## RhNb4S8 [P6_3/mmc]
r²SCAN results
number of electrons in occupied 4d states per Rh atom: 7.9
occupied Rh 4d band center relative to the Fermi level: -3.38 eV
number of electrons in occupied 4d states per Nb atom: 4.1
number of electrons in occupied 3p states per S atom: 4.4
occupied S 3p band center relative to the Fermi level: -4.04 eV

## YbMgSn [P-62m]
r²SCAN results
450 nm reflectance: 60 %
550 nm reflectance: 59 %
633 nm reflectance: 57 %
650 nm reflectance: 56 %

## FeNi14Rh [Amm2]
r²SCAN results
number of electrons in occupied 3d states per Fe atom: 6.6
occupied Fe 3d band center relative to the Fermi level: -3.61 eV
number of electrons in occupied 3d states per Ni atom: 8.8
occupied Ni 3d band center relative to the Fermi level: -2.34 eV
number of electrons in occupied 4d states per Rh atom: 8.4
occupied Rh 4d band center relative to the Fermi level: -3.35 eV

## Gd(SeO4)Cl [C2/m]
r²SCAN results
onset of opposite-spin states below the top of the valence band: 0.05 eV
CBM offset between the two spin channels: 0.14 eV